DFT results

Sc2AsTe (space group R-3m)
functional: r2SCAN
V/N: 22.9 Å³/atom

InNbO2F (space group P4mm)
functional: r2SCAN
V/N: 14.2 Å³/atom

RbCoMn2O6 (space group P-31m)
functional: r²SCAN+U
V/N: 14.1 Å³/atom

Mn2BeB (space group Amm2)
functional: r2SCAN
V/N: 9.2 Å³/atom

Cu9Be4AuSi4B2S20 (space group P1)
functional: r2SCAN
V/N: 16.3 Å³/atom

LuRhGe2 (space group Pnma)
functional: r2SCAN
V/N: 17.4 Å³/atom

Cd2Ni3O8 (space group C2/m)
functional: r²SCAN+U+rVV10
V/N: 10.6 Å³/atom

Hf3Sn5S12 (space group Pm)
functional: r²SCAN+rVV10
V/N: 23.7 Å³/atom

Bi2SnS4 (space group Pnma)
functional: r2SCAN
V/N: 26.4 Å³/atom

LiAlSi3C4 (space group P6_3mc)
functional: r2SCAN
V/N: 10.1 Å³/atom

Zn2SnGeN4 (space group Pc)
functional: r²SCANh
V/N: 12.3 Å³/atom

TlAlTe2 (space group I4/mcm)
functional: r2SCAN
V/N: 32.0 Å³/atom